- Sc₂Zr₃ [R-3m]: r²SCAN field gradient Vzz (Sc) -2.15 ×10²¹ V/m², field gradient's asymmetry (Sc) 0.00, quadrupole coupling size (Sc) 11.4 MHz, highest NQR line (Sc) 2.45 MHz
- BaPd₂F₈ [C2/m]: r²SCAN field gradient Vzz (Ba) 8.41 ×10²¹ V/m², field gradient's asymmetry (Ba) 0.93, quadrupole coupling size (Ba) 48.0 MHz, highest NQR line (Ba) 27.3 MHz